First-principles data

- TaCl5/a-HfO2 with 6.7 surface OH groups per nm², undissociated, 0.84 molecules/nm²: RPBE-D3//r²SCAN+rVV10 (remark: not checked against measurements; one small patch, and a learned potential made the glass; a bond of the surface opens) adsorbate binding energy Eb (more negative = stronger binding) -2.05 eV